## LiNi6I12Br (space group R-3, #148), (02-21) surface
r2SCAN+rVV10 results
adsorption energy of CO by the try's functional: -1.00 eV
length of the adsorbed CO's bond: 1.132 Å